Calculations on an O atom (of a hydroxyl; neighbours Zn at 2.14 Å (which has 4 O), In at 2.20 Å (6 O), In at 2.40 Å (6 O); H at 1.002 Å; 1.0 Å from the defect) at interstitial H (charge -1; as a hydroxyl; nearest metals In at 2.2 Å, Zn at 2.4 Å, Zn at 2.5 Å, In at 2.5 Å and In at 2.9 Å) in a-InGaZnO (In:Ga:Zn = 5:1:6) with r2SCAN ΔSCF (remark: a learned potential made the glass; metals trap two of the electrons, and in HSE06 such forms are almost never as stable as charge +1; includes a lasting rearrangement of the glass; without the cell's charged background, about 0.2 eV higher per unit of positive charge) yield a ΔE_B(O 1s) with respect to the pristine-film O average of 1.22 eV.